Computed values

r²SCAN with HSE06 band edges predicts that a missing S atom (VS) in cubic cadmium sulfide [F-43m, no. 216] (in the growth limit that most favours this defect) has a formation energy at the VBM for charge state +2 of -1.21 eV, a formation energy at the VBM for charge state +1 of 0.56 eV, a formation energy at the VBM for charge state 0 of 1.39 eV and a formation energy at the VBM for charge state -1 of 4.00 eV.
HSE06 gives a Ga<sub>2</sub>Sr<sub>3</sub>As<sub>4</sub>(1 0 -1) slab [C2/c, no. 15] (top layer Ga, then As, from the bulk band edges) an electron affinity (EA) of 2.4 eV.
HSE06 predicts that the H-Al pair (H<sub>i</sub>–Al<sub>Si</sub>) in hafnium silicate [I4<sub>1</sub>/amd, no. 141] has an association energy for E<sub>F</sub> at the VBM (energy released on pairing) of 0.25 eV, an association energy for E<sub>F</sub> at midgap (energy released on pairing) of 0.83 eV, an association energy for E<sub>F</sub> at the CBM (energy released on pairing) of -0.26 eV and an association energy for neutral pair from neutral constituents (energy released on pairing) of 6.29 eV.
r²SCAN+rVV10 gives a neutral Cl vacancy in C10H12Cl2CuN4O2 [P-1] (site 2i at 0.45 0.05 0.3, Cl-rich) a formation enthalpy of 1.8 eV.
r²SCAN with HSE06 band edges gives interstitial O in PrBO3 [Pnma] (remark: further charges may be stable; 4f levels left out) a (0/1+) charge transition level above the VBM of 0.95 eV, a (0/1+) charge transition level below the CBM of 5.39 eV, a (2−/0) charge transition level above the VBM of 2.36 eV and a (2−/0) charge transition level below the CBM of 3.99 eV.
r²SCAN with HSE06 band edges predicts that a missing O atom (VO) in α-PbO2-type tin dioxide [Pbcn, no. 60] (in the growth limit that most favours this defect) has a formation energy at the VBM for charge state +2 of -3.61 eV.
r²SCAN+rVV10 with HSE06 band edges predicts that F on Se's site in Rb2AgAs3Se6 [P21/c] (site 4e at 0.09 0.24 0.05, in the growth that favours it most) has a formation energy at the VBM for charge state +1 of 0.31 eV, a formation energy at the VBM for charge state 0 of 1.69 eV and a formation energy at the VBM for charge state -1 of 2.74 eV.
r²SCAN with HSE06 band edges predicts that Cu in an interstitial position (Cu<sub>i</sub>) in open-framework silicon (Si24) (in the growth limit that most favours this defect) has a formation energy at the VBM for charge state +1 of 0.58 eV, a formation energy at the VBM for charge state 0 of 1.58 eV and a formation energy at the VBM for charge state -1 of 2.97 eV.